GFN1-xTB (tight binding) run on Nb1 S2, 2D sheet, -3% in-plane uniaxial strain perpendicular to the shortest lattice vector finished: density of states N(E) averaged over approximately E_F ± 0.2 eV = 1.428 states/eV per atom, strain energy = 3.984 meV per atom, in-plane uniaxial stress (+ tensile, − compressive) = -1.492 N/m
DFT-PBEsol run on Co1 Fe4 in Fmmm, #69 (remark: doubtful) finished: density of states N(E) averaged over approximately E_F ± 0.2 eV = 1.004 states/eV per atom
DFT-PBE run on N4 Nb3 Ru1 in P3m1, #156, -0.75% biaxial strain parallel to (0001) finished: density of states N(E) averaged over approximately E_F ± 0.2 eV = 0.419 states/eV per atom
DFT (LDA) run on ordered Zr0.5Ti0.5Si in Pmn2_1, #31, uniaxially strained by -4.5% along [010], zero transverse strain (remark: doubtful: the average over energy may be far from the value at the Fermi level itself, and can even change the other way) finished: density of states N(E) averaged over approximately E_F ± 0.2 eV = 0.292 states/eV per atom
DFT-PBE run on Al2 Co1 Cu2 in R3m, #160, +2% biaxial strain parallel to (0001) finished: density of states N(E) averaged over approximately E_F ± 0.2 eV = 0.660 states/eV per atom, degree of spin polarisation around E_F = -34.77 %, highest spin magnetic moment among all atomic sites = 1.019 μ_B, strain energy = 6.635 meV per atom, mean in-plane stress σ_∥ (positive = tensile) = 4.002 GPa
optB88-vdW run on Nb1 S2 Se2 W1 in P3m1, #156, -1.5% biaxial strain parallel to (0001) finished: density of states N(E) averaged over approximately E_F ± 0.2 eV = 0.463 states/eV per atom
DFT-PBE run on Ce1 Ga2 Sb1 Ti2 in P4mm, #99, pressurized to 2 GPa (remark: doubtful) finished: density of states N(E) averaged over approximately E_F ± 0.2 eV = 1.643 states/eV per atom
DFT-PBEsol run on Nb1 V1 in Cmmm, #65 finished: density of states N(E) averaged over approximately E_F ± 0.2 eV = 1.537 states/eV per atom, Fermi velocity averaged over the Fermi surface = 4.160 10⁵ m/s
DFT-PBE run on TiCo in P-6m2 finished: density of states N(E) averaged over approximately E_F ± 0.2 eV = 1.365 states/eV per atom, Fermi velocity averaged over the Fermi surface = 2.220 10⁵ m/s
DFT-PBEsol run on Hf1 Mo1 S4 in P-6m2, #187 (remark: doubtful) finished: density of states N(E) averaged over approximately E_F ± 0.2 eV = 0.143 states/eV per atom
vdW-DF-cx run on NbNi3 in Pmmn, +2.4% biaxial strain in the (010) plane, other dimensions held finished: density of states N(E) averaged over approximately E_F ± 0.2 eV = 0.683 states/eV per atom, strain energy = 21.70 meV per atom, mean in-plane stress σ_∥ (positive = tensile) = 11.37 GPa
GFN1-xTB (tight binding) run on CSi7 in Pm, -4.5% uniaxial strain along [100], other dimensions held finished: density of states N(E) averaged over approximately E_F ± 0.2 eV = 0.044 states/eV per atom, strain energy = 26.07 meV per atom, σ (uniaxial, tension positive) = -10.04 GPa
DFT (r2SCAN) run on Ga1 Sb1 in P4/mmm, #123 finished: density of states N(E) averaged over approximately E_F ± 0.2 eV = 0.431 states/eV per atom
vdW-DF-cx run on N2 Nb1 Ti1 in C2/m, #12, +0.75% [010] uniaxial strain finished: density of states N(E) averaged over approximately E_F ± 0.2 eV = 0.410 states/eV per atom
vdW-DF run on ordered Hf0.75Ti0.25N in Pmm2, #25, uniaxially strained by -2.25% along [001], zero transverse strain (remark: doubtful) finished: density of states N(E) averaged over approximately E_F ± 0.2 eV = 0.291 states/eV per atom
DFT-PBE run on Ge1 Ni1 S1 Te1 in R3m, #160, with the lattice vectors of SnGeSTe finished: density of states N(E) averaged over approximately E_F ± 0.2 eV = 0.997 states/eV per atom, Fermi velocity averaged over the Fermi surface = 2.342 10⁵ m/s
r²SCAN+D4 run on K in Im-3m finished: density of states N(E) averaged over approximately E_F ± 0.2 eV = 0.703 states/eV per atom, Fermi velocity averaged over the Fermi surface = 8.890 10⁵ m/s, modulus of rigidity (Hill average) = 1.30 GPa, Hill Young's modulus E_H = 3.49 GPa, c11 = 4.15 GPa, c12 = 3.35 GPa; vs measured: shear modulus = 1.3 GPa (bcc), Young's modulus = 3.52 GPa, C11 = 3.7 GPa (300 K), C12 = 3.1 GPa (cubic, single crystal, 298 K, adiabatic)
DFT-PBEsol run on Mo1 Pt1 Te4 in P-6m2, #187 finished: density of states N(E) averaged over approximately E_F ± 0.2 eV = 0.442 states/eV per atom
MS2 run on θ-TaN in P-6m2, #187 finished: density of states N(E) averaged over approximately E_F ± 0.2 eV = 0.029 states/eV per atom
DFT (LDA) run on C3 Nb1 Ta2 in P-6m2, #187, with the lattice vectors of Ta2NbN3 finished: density of states N(E) averaged over approximately E_F ± 0.2 eV = 0.732 states/eV per atom
DFT-PBEsol run on VCuBr2F in P2/m, at 5 GPa finished: density of states N(E) averaged over approximately E_F ± 0.2 eV = 0.441 states/eV per atom, degree of spin polarisation around E_F = 97.08 %, highest spin magnetic moment among all atomic sites = 2.420 μ_B
DFT (r2SCAN) run on InP in P63/mmc finished: density of states N(E) averaged over approximately E_F ± 0.2 eV = 0.307 states/eV per atom, Fermi velocity averaged over the Fermi surface = 6.371 10⁵ m/s, E − E_ZB = 343.1 meV per atom
r²SCAN+rVV10 run on Ni1 S3 Sb1 in C2/m, #12, pressurized to 4.5 GPa finished: density of states N(E) averaged over approximately E_F ± 0.2 eV = 0.398 states/eV per atom
DFT (LDA) run on Bi1 La1 O6 Ru2 in R32, #155 finished: density of states N(E) averaged over approximately E_F ± 0.2 eV = 0.723 states/eV per atom, degree of spin polarisation around E_F = -24.91 %, highest spin magnetic moment among all atomic sites = 0.585 μ_B